First-principles data

Q: What does r2SCAN give for Hf5BN4 [I4/m]?
A: The density of states at the Fermi level with spin-orbit coupling is 0.23 per eV per atom and the cohesive energy per atom with spin-orbit coupling (SOC) is 7.26 eV atom⁻¹.

Q: What does r2SCAN give for rubidium difluoroiodate (RbIO2F2) [Pca21, orthorhombic]?
A: The highest thickness-shear piezoelectric coupling K² is 6.5 %, the maximum e_31,f of a clamped film is 0.22 C/m2 and the energy harvesting figure of merit in the optimum orientation is 0.9 GPa.